Simulation summary

- gas-phase dissociative ionization e⁻ + GeMe2(tBu) → GeMe(tBu)⁺ + CH3 + 2 e⁻: CCSD(T)//ωB97X-D3(BJ) (remark: not checked against measurements) 0 K thermochemical limit for the reaction 9.67 eV
- Ca impurity at the bcc Mo Σ7 (321)[1̄11] symmetric tilt GB, Mo substitutional site, 2.0 Å off the boundary plane, 1 solute/0.93 nm²: r²SCAN (remark: this method missed its lab check) dopant or impurity segregation energy, bulk Mo substitutional site as zero (negative if trapped) -0.38 eV
- amorphous In-Zn oxide (In:Zn = 1:3), O atom (bonded to 1 In and 4 Zn; 3.63 Å from the defect) at interstitial H (charge -1; as H on metal; nearest metals Zn at 1.6 Å, Zn at 1.9 Å, In at 2.2 Å, Zn at 3.0 Å and Zn at 3.1 Å): r²SCAN (remark: not checked against measurements; a learned potential made the glass; usually not the lowest form at this charge; without the cell's charged background, about 0.2 eV higher per unit of positive charge; with the core hole its sign may differ) initial-state O 1s core-level binding energy shift relative to the O average in the defect-free film 0.10 eV, O 1s binding energy shift without final-state effects, relative to the same atom in the absence of the defect -0.05 eV
- C₂H₅* → C₂H₄* + H* on η2-CuAl(001) (Al/Cu-terminated, axis convention b < c < a): rev-vdW-DF2 breaking C-H bond distance at the TS 1.64 Å, imaginary frequency of the transition state (magnitude, rigid slab) 1099 cm^-1, total net Bader charge of the adsorbed species in the TS geometry -1.23 e, ΔZPE‡ (forward) -0.17 eV
- OH on CO-precovered Ir(111) (7.8 CO/nm²), cell cross-section 1.03 nm^2: rev-vdW-DF2 (remark: this method missed its lab check on clean surfaces) formation energy ΔEf with respect to gaseous H₂O and H₂ 0.45 eV, E_ads − E_ads(clean surface), positive if weaker 0.25 eV
- the reaction Pt(CH3)3(Cp)* + O* → Pt(CH2)(CH3)2(Cp)* + OH* on Pt(111): optB88-vdW//rev-vdW-DF2 (remark: this method puts whole depositions too far uphill; an adsorbate's ring lies on the surface, and has nearly left its metal) reaction energy for separately adsorbed reactants and products -1.50 eV
- Cu(acac)2 + SiCl₄ → Cu(acac)Cl + SiCl₃OC(CH₃)(CHC(CH₃)(O)) (gas phase), acac: acetylacetonate: transition-state theory with Eckart tunneling on PW6B95-D3(BJ)//ωB97X-D3(BJ) (remark: not checked against measurements) log₁₀[k∞(100 °C)/(cm³ molec⁻¹ s⁻¹)] -21.5, log₁₀[k∞(200 °C)/(cm³ molec⁻¹ s⁻¹)] -20.2, log₁₀[k∞(300 °C)/(cm³ molec⁻¹ s⁻¹)] -19.4, log₁₀[k∞(400 °C)/(cm³ molec⁻¹ s⁻¹)] -18.8
- a-GaZnO (Ga:Zn = 1:2), O atom (bonded to 1 Ga and 2 Zn; 2.56 Å from the defect) at an O vacancy holding one H (charge +1; as H on metal; the missing O was bonded to 1 Ga and 3 Zn; nearest metals Ga at 1.7 Å, Zn at 2.2 Å, Zn at 2.3 Å, Zn at 2.6 Å and Zn at 3.4 Å): HSE06 on r2SCAN geometries (remark: such values missed their lab check; a learned potential made the glass) ¹⁷O quadrupole coupling C_Q (eQV_zz/h) 4.37 MHz
- wurtzite ZnO (space group P63mc), Os on Zn's site, in its lowest form at each charge: HSE (remark: not checked against measurements) minimum eigenvalue of the elastic dipole tensor P(q = +3), electron chemical potential at the VBM (positive for a defect that expands the host) 11.8 eV, intermediate principal value of the elastic dipole tensor (positive = expansive) for charge state +3, Fermi level at the VBM 18.6 eV, elastic dipole tensor, max. principal value (q = +3, EF at VBM, > 0 for expansion) 18.8 eV
- clean InP(110), reaction Si2H6(g) → SiH3* + SiH3* (dissociative adsorption; SiH3 goes to the In atom and SiH3 to the P atom) at two bonded surface atoms (bare In and bare P), 1.47 nm² cell: r2SCAN+rVV10 ΔE_ZPE for reactant adsorption before reaction 0.02 eV, zero-point correction to the overall reaction energy from separated reactants to product 0.02 eV
- single V adatom on uncoated TiN(100): r2SCAN+rVV10 (remark: the program warned about an electronic state) adatom–N bond length (shortest) at the most stable site 1.92 Å, vertical distance above the outermost atom of the clean surface, at the minimum-energy site 1.86 Å, atoms-in-molecules (AIM) charge at the lowest-energy site 0.16 e, unsigned Hirshfeld spin moment of the adatom in its ground-state adsorption site 2.92 Bohr magnetons
- AlSb:Zn (F-43m, N_Zn = 2.7×10²⁰ cm⁻³, 1.56% of Al sites), neutral dopants in a periodic supercell, lattice constants fixed at the undoped r2SCAN+rVV10 values, without SOC: r²SCAN (remark: not checked against measurements) Fermi energy measured down from the top of the valence band in the dopant-free host with as many holes and a uniform neutralizing background 0.110 eV
- interstitial Ag in amorphous HfSiO₄, averaged over cells with only the lowest-energy site of each counted: r2SCAN+rVV10 on r2SCAN geometries (remark: not checked against measurements; a learned potential made the glass) (+/2+) defect level above the top of the valence band 0.10 eV, (−/+) defect level above the top of the valence band 3.50 eV
- heavily doped InGaZnO₄ (R3m) in which 1.4×10²¹ antimony atoms per cm³ replace 11.1% of the gallium atoms, crystal with separate Ga and Zn layers, neutral dopants in a periodic supercell, undoped r2SCAN lattice parameters, Cs site symmetry, without SOC: HSE06 on r2SCAN geometries (remark: not checked against measurements; another form is close in energy, and other methods may prefer it) ⟨E⟩ of the Sb p level in the conduction band w.r.t. the valence band top 5.72 eV, bottom of the Sb p level in the conduction band (above the valence band edge) 5.56 eV, top of the Sb-p-derived conduction-band states above the valence band maximum 5.79 eV, occupation of the Sb p level in the conduction band 0.0 %, share on Sb of the Sb p level in the conduction band 36 %
- a-In–Ga–Zn–O with cation ratio In:Ga:Zn = 2:3:1, O atom (bonded to 1 In, 1 Ga and 1 Zn; 3.51 Å from the defect) at interstitial H (charge -1; as a hydroxyl; nearest metals Zn at 2.3 Å, Ga at 2.5 Å, In at 2.7 Å, In at 3.0 Å and Ga at 3.1 Å): r²SCAN (remark: such values missed their lab check; a learned potential made the glass; it may ionize in a larger cell; metals trap two of the electrons, and in HSE06 such forms are almost never as stable as charge +1; includes a lasting rearrangement of the glass) ¹⁷O quadrupole coupling C_Q (eQV_zz/h) 3.87 MHz, asymmetry parameter η of the electric field gradient tensor 0.74
- Si (space group Fd-3m), Ta on Si's site at the Frank partial of vacancy type, Burgers vector 1/3⟨111⟩, line along ⟨110⟩, fault plane (111), core structure: 5/7 ring, with every atom fourfold, one defect per 15.4 Å of line: HSE06 on r2SCAN geometries (remark: not checked against measurements) most stable charge state at the dislocation core with the Fermi level at mid-gap 0.00 e, ground-state charge of the defect in bulk material away from the dislocation, EF at the middle of the band gap 0.00 e, charge transition level ε(+1/0) at the dislocation core, relative to the bulk VBM 0.43 eV, charge transition level ε(0/-1) at the dislocation core, relative to the bulk VBM 0.83 eV, Fermi level above the bulk VBM at which the defect in the bulk changes between charge states +1 and 0 0.36 eV, Fermi level above the bulk VBM at which the defect in the bulk changes between charge states 0 and -1 0.81 eV
- uncovered (0001) face of ruthenium, Cl atom (bonded to 3 Ru of the surface) of the adsorbed product of the step SiCl4 → SiCl3* + Cl*, surface concentration Γ = 0.99 nm⁻²: r2SCAN+rVV10 (remark: the product may have lower forms) shortest Cl–Ru bond length to the surface 2.46 Å, largest Cl(adsorbate)–Ru(surface) bond distance 2.49 Å, height above the topmost non-hydrogen atom of the adsorbate-free surface 1.9 Å
- low-cristobalite SiO₂(101) carrying 4.9 single silanol (≡Si–OH) sites per nm², etch step (*NH)SiF2(CH3) + H2O(g) → *NH2 + SiF2(CH3)(OH)(g) (H2O breaking the last Si-N back bond), supercell cross-section 1.63 nm²: r2SCAN+rVV10 interatomic distance between the newly bonded N and H atoms in the product 1.01 Å
- aluminum–scandium co-doped tetragonal Hf₀.₅Zr₀.₅O₂ (P42/nmc), on 3.12% and 3.12% of cation sites respectively, with 1.56% of O sites vacant as compensation, cell and ions relaxed to zero stress, single Hf₁₅Zr₁₅AlScO₆₃ SQS cell: r2SCAN+rVV10 (remark: this method missed its lab check) total energy relative to the ferroelectric orthorhombic phase (Pca21) 20.1 meV per formula unit
- oxidative attack of H₂O₂ on the Ge–Se bond of the GeH₂(OH)–SeGeH₃ cluster model of GeSe in water, reactants plus 3 explicit H2O, etchant conc. 1 M, multistep oxidative route: r2SCAN-D4/SMD//B3LYP-D4 (remark: this method missed its lab check; the change with temperature is unreliable; B3LYP-D4 and ωB97M-V disagree, so the saddle may be misplaced) base-10 logarithm of the per-bond Eyring rate in s⁻¹ at 80 °C and an etchant concentration of 1 mol L⁻¹ 0.8
- 2H-WS2 (P63/mmc) with I on 2.08% of the S sites (7.7×10²⁰ cm⁻³), bulk layered crystal, periodic array of neutral dopants, at the undoped r2SCAN+rVV10 lattice, no spin-orbit coupling: r2SCAN on r2SCAN+rVV10 geometries (remark: not checked against measurements; its carriers are neither clearly free nor bound) calculated doped-minus-undoped band gap difference using the host-like band edges -0.083 eV
- GaF₃(011̄2) with a single extra GaF₃ formula unit, reaction Ga* + 3 F* + CH3OH(g) → GaF2(OCH3)(g) + HF(g) at the added Ga atom (originally bonded to 6 F), 2.01 nm^2 surface supercell: HSE06-D3(BJ)//r2SCAN+rVV10 (remark: r2SCAN+rVV10 missed its lab check on which materials etch) overall reaction energy, normalized per atom removed 2.68 eV
- one niobium atom on an unsupported, defect-free monolayer of 1T-PtS₂, initial adsorption site, periodic layer of 48 atoms per supercell: r2SCAN+rVV10 absolute HOMO level on the vacuum scale, atom side -5.41 eV, LUMO energy relative to the vacuum level on the atom's side -5.09 eV
- amorphous HfO2 on amorphous SiO2, added O atom (bonded to 1 Si at 1.62 Å and 2 Hf at 2.14 to 2.30 Å; 0.3 Å into the amorphous SiO2 from the interface) at interstitial O (charge -2; 0.3 Å into the amorphous SiO2 from the interface) in a stack: HSE06 ΔSCF (remark: atoms' shifts narrowly missed their lab check; one small model of the interface; includes a wider rearrangement of the stack; atoms move off their sites; includes this model's interface dipole) O 1s BE shift (reference: mean peak position inside the amorphous HfO₂, defect absent) 0.53 eV